Simulation summary

Calculations on an O atom (bonded to 2 Ga and 1 Zn; 2.99 Å from the defect) at an O vacancy holding two H (charge +2; as one H on metal and a hydroxyl; the missing O was bonded to 2 In and 2 Zn; nearest metals In at 2.0 Å, In at 2.2 Å, Zn at 2.2 Å, Zn at 2.3 Å and Ga at 3.4 Å) in low-density a-InGaZnO4 (ρ = 5.24 g/cm³) with LAK on r²SCAN geometries (remark: such values missed their lab check; a learned potential made the glass) yield a C_Q(¹⁷O) of 3.83 MHz.